First-principles data

We ran PBEsol on MnFePtNi5 (space group Pmmm) and found that its magnetic moment per atom is 1.20 μB/atom.
We ran vdW-DF on Ge2Fe2O5 (space group P-3m1) and found that its magnetic moment per atom is 0.95 μB/atom.
When MnTe (space group P63/mmc) ((0001)-plane biaxial strain: +1.2%) is calculated with WC, the magnetic moment per atom is 1.03 μB/atom.
We ran PBE+U on HgFe2O4 (space group I41/amd) and found that its magnetic moment per atom is 0.00 μB/atom.
We ran HSE06 on a 2D sheet of Ta3CrSe8 (remark: doubtful) and found that its magnetic moment per atom is 0.16 μB/atom.
We ran PBE on spinel-type LiNiO2 and found that its magnetic moment per atom is 0.25 μB/atom.
When LaFe2 (space group Fd-3m) (spins alternating (001) planes) is calculated with PBEsol, the magnetic moment per atom is 0.00 μB/atom.
When ordered VS0.5Se1.5 (space group P3m1) is calculated with LDA, the magnetic moment per atom is 0.07 μB/atom.
We ran r2SCAN on MnBi2Se4 (space group C2/m) ((001) in-plane biaxial strain of -1.5%, no out-of-plane cell relaxation) and found that its magnetic moment per atom is 0.71 μB/atom.
We ran HSE03 on half-Heusler DyNiSb and found that its magnetic moment per atom is 1.67 μB/atom.
We ran PBEsol on HfVSe4 (space group P2/m) and found that its magnetic moment per atom is 0.19 μB/atom.
We ran PBE on ScVC2 (space group P63/mmc) and found that its magnetic moment per atom is 0.00 μB/atom.
When CsKCrF6 (space group F-43m) (on the lattice of CsKMoF6) is calculated with PW91, the magnetic moment per atom is 0.22 μB/atom.
We ran LDA on antiperovskite Fe3PdN and found that its magnetic moment per atom is 1.57 μB/atom.
When CuZn2O3 (space group C2) is calculated with PBE, the magnetic moment per atom is 0.00 μB/atom.
We ran PBE on PdNi7 (space group Pmmm) ((001)-plane biaxial strain: -0.75%) and found that its magnetic moment per atom is 0.59 μB/atom.
We ran PBE on K6MnTe4 (space group P63mc) (spins ferromagnetic) and found that its magnetic moment per atom is 0.45 μB/atom.
We ran r2SCAN on Li6Mn2GeF18 (space group P321) and found that its magnetic moment per atom is 0.22 μB/atom.
When Ba2FeAs2O8 (space group C2/m) is calculated with PBE+U, the magnetic moment per atom is 0.00 μB/atom.
We ran PBE on VSnS4 (space group Cmmm) (at 3 GPa) and found that its magnetic moment per atom is 0.18 μB/atom.
When MnFeCo3Ni3 (space group P4mm) is calculated with PBE, the magnetic moment per atom is 1.39 μB/atom.
When MnSO4 (space group Cmcm) is calculated with PBEsol, the magnetic moment per atom is 0.83 μB/atom.
When Cs2CrGe3O9 (space group P-1) is calculated with PBE+U, the magnetic moment per atom is 0.13 μB/atom.
We ran LDA on SrFe2HfO6 (space group R32) and found that its magnetic moment per atom is 0.68 μB/atom.
When Gd2Au2GaP (space group P-6m2) (at p = 4 GPa) is calculated with PBEsol, the magnetic moment per atom is 2.37 μB/atom.
When Fe3AlH (space group Pm-3m) is calculated with PBE, the magnetic moment per atom is 1.22 μB/atom.
We ran PBE on FeCoPd2 (space group Fm-3m) and found that its magnetic moment per atom is 1.39 μB/atom.
We ran r2SCAN on Mo4Cr2InO17 (space group P-3m1) and found that its magnetic moment per atom is 0.12 μB/atom.
We ran PBE on Fe2Co3Ni3 (space group P-4m2) ((001)-plane biaxial strain: -1%) and found that its magnetic moment per atom is 1.50 μB/atom.
We ran LDA on TaCo2 (space group Fd-3m) and found that its magnetic moment per atom is 0.02 μB/atom.
When MnRh2In5 (space group P-1) is calculated with PBE, the magnetic moment per atom is 0.42 μB/atom.
We ran mBJ on CoCaCr4O8 (space group F-43m) (remark: not the ground state) and found that its magnetic moment per atom is 1.07 μB/atom.